DFT results

Compound & System & Theory & Remark & Result \\
\hline
reaction Ru(dmpd)2* → Ru(CH3C(CH)CHC(CH2)CH3)(dmpd)* + H* on Ru(0001) precovered with 10.1 H per nm² & 1.59 nm² cell, dmpd: 2,4-dimethylpentadienyl & harmonic transition-state theory on rev-vdW-DF2 & this method missed its lab check on clean surfaces' barriers; the search may have missed a lower arrangement of the layer; may be too fast, as any rise to the separated fragments isn't counted & log10 of the forward rate constant in s⁻¹ (200 °C) 11.1; log10 of the forward rate constant in s⁻¹ (300 °C) 11.5; log10 of the forward rate constant in s⁻¹ (400 °C) 11.8 \\
Rh(CH2CHCH2)(CO)2 + O → Rh(CH2CHCH)(CO)2 + OH reaction with all species adsorbed on Rh(100) & - & harmonic transition-state theory on rev-vdW-DF2 & this method missed its lab check on barriers & log10 of the forward rate constant in s⁻¹ (200 °C, per site at unit coverages) 4.9; log10 of the forward rate constant in s⁻¹ (300 °C, per site at unit coverages) 6.3; log10 of the forward rate constant in s⁻¹ (400 °C, per site at unit coverages) 7.2; log10 of the backward rate constant in s⁻¹ (300 °C, per site at unit coverages) 3.8 \\
the reaction Al(hfac)(CH3)* → Al(CH3)* + hfac* on Al/Cu-terminated η2-CuAl(001) (axes b < c < a) & hfac: hexafluoroacetylacetonate & harmonic transition-state theory on r2SCAN+rVV10//rev-vdW-DF2 & the same calculation in rev-vdW-DF2 missed its lab check on barriers; a lower path, on which other bonds change too, may exist & log10 of the forward rate constant in s⁻¹ (200 °C) -9.2; log10 of the forward rate constant in s⁻¹ (300 °C) -5.2; log10 of the forward rate constant in s⁻¹ (400 °C) -2.4; log10 of the backward rate constant in s⁻¹ (300 °C, per site at unit coverages) 7.2 \\
the reaction CpH* → (Cp)* + H* on Cu(111) & - & harmonic transition-state theory on r2SCAN+rVV10//rev-vdW-DF2 & the same calculation in rev-vdW-DF2 missed its lab check on barriers & log10 of the forward rate constant in s⁻¹ (200 °C) 8.6; log10 of the forward rate constant in s⁻¹ (300 °C) 9.4; log10 of the forward rate constant in s⁻¹ (400 °C) 10.0; log10 of the backward rate constant in s⁻¹ (300 °C, per site at unit coverages) 3.3; log10 of the reaction probability per collision from the gas (300 °C) 0.0 \\
the reaction NH2* + O* → NH* + OH* on Si-terminated ZrSi2(021) (axes c < a < b) & - & harmonic transition-state theory on r2SCAN+rVV10//rev-vdW-DF2 & the same calculation in rev-vdW-DF2 missed its lab check on barriers & log10 of the forward rate constant in s⁻¹ (200 °C, per site at unit coverages) 3.9; log10 of the forward rate constant in s⁻¹ (300 °C, per site at unit coverages) 5.4; log10 of the forward rate constant in s⁻¹ (400 °C, per site at unit coverages) 6.5; log10 of the backward rate constant in s⁻¹ (300 °C, per site at unit coverages) 9.6 \\
the reaction RhCl(CO)2* → Rh(CO)2* + Cl* on Al/Rh-terminated RhAl(110) precovered with 4.0 C2H5 per nm² & 1.01 nm² cell & harmonic transition-state theory on r2SCAN+rVV10//rev-vdW-DF2 & the same calculation in rev-vdW-DF2 missed its lab check on clean surfaces' barriers; may be too fast, as any rise to the separated fragments isn't counted & log10 of the forward rate constant in s⁻¹ (200 °C) 10.4; log10 of the forward rate constant in s⁻¹ (300 °C) 10.8; log10 of the forward rate constant in s⁻¹ (400 °C) 11.1; log10 of the reaction probability per collision from the gas (300 °C, if the layer doesn't block it) 0.0 \\
WCl5(ads) → WCl4(ads) + Cl(ads) on WSi2(112) (tetragonal, Si termination, H precoverage 7.2 nm⁻²) & slab cell with a surface area of 1.24 nm² & harmonic transition-state theory on optB88-vdW//rev-vdW-DF2 & the same calculation in rev-vdW-DF2 missed its lab check on clean surfaces' barriers; the layer rearranges into a higher form than its reference, and a lower one may exist; the surface itself rearranges; may be too fast, as any rise to the separated fragments isn't counted & log10 of the forward rate constant in s⁻¹ (200 °C) 7.5; log10 of the forward rate constant in s⁻¹ (300 °C) 8.3; log10 of the forward rate constant in s⁻¹ (400 °C) 8.9 \\
reaction Hf(MeCp)(NH3)* → Hf(MeCp)* + NH3* on Hf/N-terminated HfN(100) & - & harmonic transition-state theory on r2SCAN+rVV10//rev-vdW-DF2 & the same calculation in rev-vdW-DF2 missed its lab check on barriers & log10 of the forward rate constant in s⁻¹ (200 °C) 7.0; log10 of the forward rate constant in s⁻¹ (300 °C) 8.2; log10 of the forward rate constant in s⁻¹ (400 °C) 9.0; log10 of the backward rate constant in s⁻¹ (300 °C, per site at unit coverages) 4.3 \\
reaction Co(CO)3(NO)* → Co(CO)3* + NO* on Al/Co-terminated CoAl(110) precovered with 4.4 H per nm² & slab cell with a surface area of 0.91 nm² & harmonic transition-state theory on optB88-vdW//rev-vdW-DF2 & the same calculation in rev-vdW-DF2 missed its lab check on clean surfaces' barriers; the program warned about an electronic state; may be too fast, as any rise to the separated fragments isn't counted & log10 of the forward rate constant in s⁻¹ (200 °C) 4.8; log10 of the forward rate constant in s⁻¹ (300 °C) 6.3; log10 of the forward rate constant in s⁻¹ (400 °C) 7.4; log10 of the reaction probability per collision from the gas (300 °C, if the layer doesn't block it) 0.0 \\
the reaction H2O2* → 2 OH* on Ir(111) precovered with 2.5 Me-amd per nm² & 1.61 nm² cell, Me-amd: N,N'-dimethylacetamidinate & harmonic transition-state theory on rev-vdW-DF2 & this method missed its lab check on clean surfaces' barriers & log10 of the forward rate constant in s⁻¹ (200 °C) 10.7; log10 of the forward rate constant in s⁻¹ (300 °C) 10.9; log10 of the forward rate constant in s⁻¹ (400 °C) 11.1; log10 of the backward rate constant in s⁻¹ (300 °C, per site at unit coverages) -8.1 \\
the reaction CNH* → CN* + H* on Al-terminated NiAl(100) & - & harmonic transition-state theory on rev-vdW-DF2 & this method missed its lab check on barriers & log10 of the forward rate constant in s⁻¹ (200 °C) -2.2; log10 of the forward rate constant in s⁻¹ (300 °C) 0.6; log10 of the forward rate constant in s⁻¹ (400 °C) 2.6; log10 of the backward rate constant in s⁻¹ (300 °C, per site at unit coverages) -0.2 \\
reaction Cu(dmap)2* → Cu(CH3N(CH3)CH2C(CH3)O)(dmap)* + H* on Al-terminated θ-CuAl2(001) precovered with 16.4 H per nm² & 1.83 nm² cell, dmap: 1-dimethylamino-2-propoxide & harmonic transition-state theory on r2SCAN+rVV10//rev-vdW-DF2 & the same calculation in rev-vdW-DF2 missed its lab check on clean surfaces' barriers; the surface itself rearranges; a bond is so stretched that an adsorbate may be little more than its pieces; the layer rearranges into a higher form than its reference, and a lower one may exist; an adsorbed state may be short-lived; it may split as it lands; the saddle has no imaginary mode on a rigid slab; may include a further rebuilding of the surface; may be too fast, as any rise to the separated fragments isn't counted & log10 of the forward rate constant in s⁻¹ (200 °C) -7.3; log10 of the forward rate constant in s⁻¹ (300 °C) -3.8; log10 of the forward rate constant in s⁻¹ (400 °C) -1.3 \\
reaction MoO2(acac)2* → MoO2(acac)* + acac* on Mo(111) & acac: acetylacetonate & harmonic transition-state theory on RPBE//rev-vdW-DF2 & no saddle, as the path falls straight to the products & log10 of the forward rate constant in s⁻¹ (200 °C) 10.6; log10 of the forward rate constant in s⁻¹ (300 °C) 11.0; log10 of the forward rate constant in s⁻¹ (400 °C) 11.3 \\
reaction Ti(CH3)2Cp2* → Ti(CH3)Cp2* + CH3* on Si-terminated C54-TiSi2(111) precovered with 2.8 (Cp) per nm² & slab cell with a surface area of 1.82 nm² & harmonic transition-state theory on RPBE//rev-vdW-DF2 & no saddle, and the path may rise further; may be too fast, as any rise to the separated fragments isn't counted; the reactant is unbound in this method, so this means little & log10 of the forward rate constant in s⁻¹ (200 °C) 10.1; log10 of the forward rate constant in s⁻¹ (300 °C) 10.4; log10 of the forward rate constant in s⁻¹ (400 °C) 10.7 \\
the reaction AlH3(N(CH3)3)* → AlH3* + N(CH3)3* on Al/Ir-terminated IrAl(110) precovered with 2.9 CH2CHCH2 per nm² & 1.02 nm² cell & harmonic transition-state theory on RPBE//rev-vdW-DF2 & a bond is so stretched that an adsorbate may be little more than its pieces; the barrier may be far too high, as the path may not begin at the reactant's lowest pose; only an estimate, as no saddle converged; may be too fast, as any rise to the separated fragments isn't counted & log10 of the forward rate constant in s⁻¹ (200 °C) 12.7; log10 of the forward rate constant in s⁻¹ (300 °C) 12.9; log10 of the forward rate constant in s⁻¹ (400 °C) 13.0 \\
MoF6(ads) → MoF5(ads) + F(ads) on MoSi2(112) (tetragonal, Si termination, Cl precoverage 6.5 nm⁻²) & slab cell with a surface area of 1.24 nm² & harmonic transition-state theory on optB88-vdW//rev-vdW-DF2 & the same calculation in rev-vdW-DF2 missed its lab check on clean surfaces' barriers; the surface itself rearranges; the layer rearranges into a higher form than its reference, and a lower one may exist; may include a further rebuilding of the surface; may be too fast, as any rise to the separated fragments isn't counted & log10 of the forward rate constant in s⁻¹ (200 °C) 10.1; log10 of the forward rate constant in s⁻¹ (300 °C) 10.5; log10 of the forward rate constant in s⁻¹ (400 °C) 10.7 \\
*Al(CH3CH(CH2)CH3)3F → *Al(CH3CH(CH2)CH3)2F + *CH3CH(CH2)CH3 on RuAl(110) (Al/Ru termination) & - & harmonic transition-state theory on optB88-vdW//rev-vdW-DF2 & the same calculation in rev-vdW-DF2 missed its lab check on barriers & log10 of the forward rate constant in s⁻¹ (200 °C) 9.2; log10 of the forward rate constant in s⁻¹ (300 °C) 10.0; log10 of the forward rate constant in s⁻¹ (400 °C) 10.5; log10 of the backward rate constant in s⁻¹ (300 °C, per site at unit coverages) 2.0 \\
reaction NiCp(NO)* → Ni(Cp)* + NO* on Si-terminated NiSi2(111) precovered with 5.2 I per nm² & slab cell with a surface area of 1.15 nm² & harmonic transition-state theory on optB88-vdW//rev-vdW-DF2 & the same calculation in rev-vdW-DF2 missed its lab check on clean surfaces' barriers; an adsorbed state may be short-lived; may be too fast, as any rise to the separated fragments isn't counted & log10 of the forward rate constant in s⁻¹ (200 °C) 8.3; log10 of the forward rate constant in s⁻¹ (300 °C) 9.2; log10 of the forward rate constant in s⁻¹ (400 °C) 9.9 \\
AlF3* → AlF2* + F* on the Al-terminated Ni2Al3(10-11) surface & - & harmonic transition-state theory on RPBE//rev-vdW-DF2 & - & log10 of the forward rate constant in s⁻¹ (200 °C) 5.6; log10 of the forward rate constant in s⁻¹ (300 °C) 6.9; log10 of the forward rate constant in s⁻¹ (400 °C) 7.9; log10 of the backward rate constant in s⁻¹ (300 °C, per site at unit coverages) 8.8; log10 of the reaction probability per collision from the gas (300 °C) 0.0 \\
reaction Pt(CH3)2(CO)2* → Pt(CH3)2(CO)* + CO* on Si-terminated PtSi(011) (axes b < a < c) precovered with 15.8 Si per nm² & slab cell with a surface area of 1.58 nm² & harmonic transition-state theory on optB88-vdW//rev-vdW-DF2 & the same calculation in rev-vdW-DF2 missed its lab check on clean surfaces' barriers; the surface itself rearranges; the search may have missed a lower arrangement of the layer; may be too fast, as any rise to the separated fragments isn't counted & log10 of the forward rate constant in s⁻¹ (200 °C) 8.9; log10 of the forward rate constant in s⁻¹ (300 °C) 9.8; log10 of the forward rate constant in s⁻¹ (400 °C) 10.4; log10 of the reaction probability per collision from the gas (300 °C) 0.0 \\
the reaction SiH3CH3* → CH3* + SiH3* on Ni-terminated δ-Ni2Si(100) (axes b < a < c) precovered with 5.7 CO per nm² & 1.05 nm² cell & harmonic transition-state theory on RPBE//rev-vdW-DF2 & the layer rearranges into a higher form than its reference, and a lower one may exist; only an estimate, as no saddle converged & log10 of the forward rate constant in s⁻¹ (200 °C) -9.1; log10 of the forward rate constant in s⁻¹ (300 °C) -5.4; log10 of the forward rate constant in s⁻¹ (400 °C) -2.8; log10 of the backward rate constant in s⁻¹ (300 °C, per site at unit coverages) 0.3; log10 of the reaction probability per collision from the gas (300 °C, if the layer doesn't block it) -18.4 \\
the reaction Si(CH3)(OC(CH3)(CHC(CH3)(O)))* → SiOC(CH3)(CHC(CH3)(O))* + CH3* on Pt(111) & - & harmonic transition-state theory on RPBE//rev-vdW-DF2 & the barrier may be too low, as DFT didn't follow the whole path & log10 of the forward rate constant in s⁻¹ (200 °C) -4.6; log10 of the forward rate constant in s⁻¹ (300 °C) -1.7; log10 of the forward rate constant in s⁻¹ (400 °C) 0.3; log10 of the backward rate constant in s⁻¹ (300 °C, per site at unit coverages) 4.0 \\
reaction Al(CH3CH(CH2)CH3)2(CH3)* → Al(CH3CH(CH2)CH3)(CH3)* + CH3CH(CH2)CH3* on Al-terminated D023-ZrAl3(110) & - & harmonic transition-state theory on optB88-vdW//rev-vdW-DF2 & the same calculation in rev-vdW-DF2 missed its lab check on barriers; no saddle, as the path falls straight to the products & log10 of the forward rate constant in s⁻¹ (200 °C) 12.1; log10 of the forward rate constant in s⁻¹ (300 °C) 12.3; log10 of the forward rate constant in s⁻¹ (400 °C) 12.4; log10 of the backward rate constant in s⁻¹ (300 °C, per site at unit coverages) 10.1; log10 of the reaction probability per collision from the gas (300 °C) 0.0 \\
the reaction Si2H6* + Cl* → SiH3SiH2* + HCl* on Si-terminated NbSi2(10-12) precovered with 9.1 Cl per nm² & 1.53 nm² cell & harmonic transition-state theory on optB88-vdW//rev-vdW-DF2 & the same calculation in rev-vdW-DF2 missed its lab check on clean surfaces' barriers; the surface itself rearranges; the layer rearranges into a lower form than its reference; an adsorbed state may be short-lived; it may split as it lands; the layer rearranges into a higher form than its reference, and a lower one may exist; the layer has a lower arrangement that the search missed; the barrier may be too high, as the path starts above the reactants' lowest state; the search may have missed a lower arrangement of the layer; may include a further rebuilding of the surface & log10 of the forward rate constant in s⁻¹ (200 °C, per site at unit coverages) -13.4; log10 of the forward rate constant in s⁻¹ (300 °C, per site at unit coverages) -9.0; log10 of the forward rate constant in s⁻¹ (400 °C, per site at unit coverages) -5.9 \\